With DFT (PBE), we obtain for CuPt-ordered Ga2PAs (R3m) (+1.5% uniaxial strain along [11-20], other dimensions held) an avg. NN distance r<sub>NN</sub> of 2.416 Å, a minimum first-shell distance around P of 2.391 Å and a longest P–neighbour distance in the first coordination sphere of 2.438 Å.
With DFT (PBEsol), we obtain for a freestanding sheet of Ni3 Te8 V1 (under an in-plane biaxial strain of +2.25%) an avg. NN distance r<sub>NN</sub> of 2.557 Å, a thickness excluding van der Waals radii of 3.237 Å, a minimum first-shell distance around Ni of 2.525 Å and a longest Ni–neighbour distance in the first coordination sphere of 2.585 Å.
With DFT (PBEsol), we obtain for Zn2InAl3O8 (R-3m) (on the lattice of Zn2GaAl3O8) an avg. NN distance r<sub>NN</sub> of 1.917 Å and an In-site bond length averaged over the 6 nearest neighbours of 2.082 Å.
With PBE+D3(BJ), we obtain for Pt3 S2 Se6 Ta1 (#6) (+2% biaxial strain in (010), no Poisson relaxation) an avg. NN distance r<sub>NN</sub> of 2.464 Å, a minimum first-shell distance around Se of 2.484 Å and a longest Se–neighbour distance in the first coordination sphere of 3.164 Å.
With r2SCAN meta-GGA, we obtain for Mo4 Ta1 Ti1 (#10) (+1.5% biaxial strain in (001), no Poisson relaxation) an avg. NN distance r<sub>NN</sub> of 2.724 Å, a minimum first-shell distance around Ti of 2.742 Å and a longest Ti–neighbour distance in the first coordination sphere of 3.185 Å.
Calculations on a freestanding sheet of Nb2 S1 Se3 (in the unit cell of Mo<sub>2</sub>SSe<sub>3</sub>) with DFT (PBEsol) yield an avg. NN distance r<sub>NN</sub> of 2.491 Å, a thickness excluding van der Waals radii of 3.526 Å and a Nb-site bond length averaged over the 6 nearest neighbours of 2.529 Å.
With DFT (PBE), we obtain for Al2 As1 P1 (#115) (+2.4% biaxial strain in (001), no Poisson relaxation) an avg. NN distance r<sub>NN</sub> of 2.457 Å, a minimum first-shell distance around As of 2.501 Å and a longest As–neighbour distance in the first coordination sphere of 2.501 Å.
With DFT (PBE), we obtain for Sr2IrVO6 (I4/m) (remark: doubtful) an avg. NN distance r<sub>NN</sub> of 2.065 Å.
Calculations on Na2SnHfO4 (Cm) (on the lattice of Cu2SnHfO4) with rev-vdW-DF2 yield an avg. NN distance r<sub>NN</sub> of 2.086 Å and a Na-site bond length averaged over the 4 nearest neighbours of 2.234 Å.
Calculations on Co2 Mo1 (#194) (in the unit cell of TaCo<sub>2</sub>) with DFT (PBEsol) yield an avg. NN distance r<sub>NN</sub> of 2.463 Å and a Mo-site bond length averaged over the 16 nearest neighbours of 2.786 Å.
Calculations on Mg1 O2 Zn1 (#160) (+1.6% biaxial strain in (0001), no Poisson relaxation) with DFT (PBE) yield an avg. NN distance r<sub>NN</sub> of 2.010 Å, a minimum first-shell distance around O of 2.008 Å and a longest O–neighbour distance in the first coordination sphere of 2.035 Å.
Calculations on VWSe4 (P-6m2) (on the lattice of TaWSe4) with PBE+D3(BJ) yield an avg. NN distance r<sub>NN</sub> of 2.525 Å and a V-site bond length averaged over the 6 nearest neighbours of 2.501 Å.
With DFT (PBEsol), we obtain for double perovskite Ba<sub>2</sub>ScNbO<sub>6</sub> (+1.6% biaxial strain in (001), no Poisson relaxation) an avg. NN distance r<sub>NN</sub> of 2.198 Å, a minimum first-shell distance around Sc of 2.102 Å and a longest Sc–neighbour distance in the first coordination sphere of 2.148 Å.
Calculations on Ga1 Mn3 (#223) (uniaxial ε_[111] = +1%, ε<sub>⊥</sub> = 0) with DFT (PBEsol) yield an avg. NN distance r<sub>NN</sub> of 2.313 Å, a minimum first-shell distance around Ga of 2.510 Å and a longest Ga–neighbour distance in the first coordination sphere of 2.515 Å.
Calculations on Ge4 Si2 Ta3 (#5) (shear strain of +2.25% between the [010] and [001] directions) with r2SCAN meta-GGA yield an avg. NN distance r<sub>NN</sub> of 2.604 Å, a minimum first-shell distance around Ge of 2.602 Å and a longest Ge–neighbour distance in the first coordination sphere of 3.402 Å.
With DFT (PBE), we obtain for C5 Si4 Zr1 (#160) (in the unit cell of GeSi<sub>4</sub>C<sub>5</sub>) an avg. NN distance r<sub>NN</sub> of 1.874 Å and a Zr-site bond length averaged over the 4 nearest neighbours of 2.080 Å.
With DFT (PBEsol), we obtain for O6 Pb2 Sn1 Zr1 (#123) (in the unit cell of Ba<sub>2</sub>ZrSnO<sub>6</sub>) an avg. NN distance r<sub>NN</sub> of 2.239 Å and a Pb-site bond length averaged over the 12 nearest neighbours of 2.944 Å.
With DFT (PBE), we obtain for Ge2 Pb1 Si16 Sn1 (#6) (+4.5% biaxial strain in (001), no Poisson relaxation) an avg. NN distance r<sub>NN</sub> of 2.432 Å, a minimum first-shell distance around Ge of 2.458 Å and a longest Ge–neighbour distance in the first coordination sphere of 2.521 Å.
With DFT (PBEsol), we obtain for Nb1 O8 Ta3 (#12) (in the unit cell of NbV<sub>3</sub>O<sub>8</sub>) an avg. NN distance r<sub>NN</sub> of 1.933 Å and a Ta-site bond length averaged over the 6 nearest neighbours of 1.982 Å.
With DFT (PBE), we obtain for N2 Nb1 V1 (#187) (+3% biaxial strain in (11-20), no Poisson relaxation) an avg. NN distance r<sub>NN</sub> of 2.154 Å, a minimum first-shell distance around N of 2.130 Å and a longest N–neighbour distance in the first coordination sphere of 2.246 Å.
Calculations on Ba3 Si4 (#136) (+1.5% biaxial strain in (110), no Poisson relaxation) with DFT (PBEsol) yield an avg. NN distance r<sub>NN</sub> of 2.831 Å, a minimum first-shell distance around Si of 2.425 Å and a longest Si–neighbour distance in the first coordination sphere of 2.437 Å.
Calculations on Se1 Te1 Zn2 (#156) (-1.5% biaxial strain in (11-20), no Poisson relaxation) with DFT (PBEsol) yield an avg. NN distance r<sub>NN</sub> of 2.460 Å, a minimum first-shell distance around Zn of 2.413 Å and a longest Zn–neighbour distance in the first coordination sphere of 2.593 Å.
Calculations on Nb1 O4 Zr1 (#123) (shear strain of +1.12% between the [110] and [001] directions) with DFT (PBEsol) yield an avg. NN distance r<sub>NN</sub> of 2.152 Å, a minimum first-shell distance around O of 2.147 Å and a longest O–neighbour distance in the first coordination sphere of 2.543 Å.
Calculations on C1 N1 Nb1 V1 (#156) (+3% biaxial strain in (11-20), no Poisson relaxation) with DFT (PBE) yield an avg. NN distance r<sub>NN</sub> of 2.151 Å, a minimum first-shell distance around Nb of 2.217 Å and a longest Nb–neighbour distance in the first coordination sphere of 2.265 Å.